Calculated properties

1. clean Si(001)-2×1, band of the scissor of AsH2 bonded to Si (one mode per cell) at the reacting site after the step AsH3(g) → AsH2* + H* (at the two atoms of one dimer (bare Si and bare Si)), 2.4 nm² cell: GGA-PBEsol (remark: not checked against measurements; the product may have lower forms) absolute IR intensity A per cell (E-field perpendicular to the surface) 0.3 km/mol
2. Q³ α-cristobalite SiO2(101) surface (4.9 SiOH nm⁻²), band of the antisymmetric Hf-Cl stretch of Cl bonded to Hf (mixed with the torsion of OH bonded to Si; one mode per cell) at the reacting site before the step O-HfCl3* + N2H4 → O-HfCl2(NHNH2)* + HCl (earlier: HfCl4 binds at O-H and loses Cl as HCl), in-plane cell area of 1.6 nm²: GGA-PBEsol (remark: not checked against measurements; less sure, as it couples to atoms that were held) absolute IR intensity A per cell (E-field perpendicular to the surface) 3.2 km/mol